Calculations on Sn segregating to the (21-31) twin boundary of hexagonal close-packed Ru (1 solute atom per 0.93 nm²) with r2SCAN (remark: this method missed its lab check) yield a segregation energy at the preferred site with respect to the substitutional position in bulk Ru (negative = exothermic) of -1.15 eV.